## RbNiSe2 (space group I-4m2)
r²SCAN+rVV10 results
energy of formation: -0.63 eV per atom

## CoNiO3 (space group R-3)
hybrid DFT (HSE06) results
energy of formation: -1.11 eV per atom

## BiTeO (space group I4/mmm)
SevenNet-0 (machine-learned potential) results
remark: doubtful: it relaxed to a cell whose proportions differ from the given one's by over 8%
lowest optical phonon at the zone centre (negative if imaginary): 47.05 cm⁻¹

## Cu2SiO4 (space group I-42d), ε_biax = -0.8% in the (001) plane
HSE03 results
remark: doubtful
calculated band gap: 2.16 eV

## MgFe2O3 (space group C2/m)
DFT (r2SCAN) results
remark: not the ground state
energy of formation: -1.78 eV per atom

## MgB2GeN4 (space group I-42m), at 16 GPa
DFT (r2SCAN) results
remark: without LO-TO splitting
top optical phonon: 989 cm⁻¹

## FrCdCl3 (space group Pm-3m), +0.75% shear strain between [110] and [001]
DFT-PBEsol results
static permittivity: 11.4

## LaAuAl5 (space group P4/mmm)
RPA@r²SCAN results
energy of formation: -0.35 eV per atom